Computed values

We ran DFT (r2SCAN) on an O atom (bonded to 1 In and 2 Ga; 2.89 Å from the defect) at an O vacancy (charge +2; the missing O was bonded to 1 In and 2 Ga; nearest metals Ga at 2.1 Å, In at 2.4 Å, Ga at 2.6 Å, In at 3.3 Å and In at 3.3 Å) in In-Ga-O in the amorphous phase (In:Ga at. ratio 2:1) (remark: not checked against measurements; a learned potential made the glass; without the cell's charged background, about 0.2 eV higher per unit of positive charge; with the core hole its sign may differ) and found that its initial-state O 1s core-level binding energy shift relative to the O average in the defect-free film is 0.28 eV and its O 1s BE shift (initial state only, same atom, defective minus pristine) is 0.28 eV.
When a Co interstitial defect in baddeleyite-type hafnium(IV) oxide (charge +1, spin 1, about Ci symmetry, nucleus: Hf with 7 O at 2.04 to 2.24 Å, 3.79 Å from the atom with the most spin, mean of 2 alike) is calculated with DD-PBE0 on HSE06 geometries (remark: hardly checked against measurements for such a metal; the isotropic part lacks core polarization), the A_iso(¹⁷⁷Hf) is 0.49 MHz and the axial part (A∥ − A_iso)/2 of the ¹⁷⁷Hf hyperfine tensor is 0.16 MHz.
When the F-for-O substitution in amorphous In-Ga oxide with 1 In to every 5 Ga (at an O site originally bonded to Ga at 1.89 Å, Ga at 1.93 Å, Ga at 2.06 Å, Ga at 2.28 Å) is calculated with DD-PBE0 (remark: a learned potential made the glass; not checked against measurements; one site in one model; includes a lasting rearrangement of the glass), the transition level (-/+) below Ec is -0.39 eV.
We ran DFT (r2SCAN) on cobalt disilicide (CoSi2) (Fm-3m) (fluorite-type structure, in shear on (001) along [110], other stresses relaxed) (remark: the structure may change to another form before the highest stress; past the first instability in r2SCAN) and found that its shear force per unit deformed area at 14.9% shear strain is 10.8 GPa, its shear force per unit deformed area at 15.8% shear strain is 10.8 GPa, its shear force per unit deformed area at 17.5% shear strain is 12.5 GPa, its shear force per unit deformed area at 21% shear strain is 16.5 GPa, its shear force per unit deformed area at 24.5% shear strain is 20.5 GPa and its shear force per unit deformed area at 28% shear strain is 23.9 GPa.